First-principles data

DFT (r2SCAN) run on orthorhombic bismuth metasilicate (space group Cmc2_1), sheared by +2.4% between the [001] and [010] axes finished: calculated lowest direct band-gap energy E_dir = 3.304 eV
TM run on Pt2Zr (space group Immm) finished: density of states within about 0.2 eV of the Fermi energy = 0.599 states/eV per atom, average Fermi velocity = 3.752 10⁵ m/s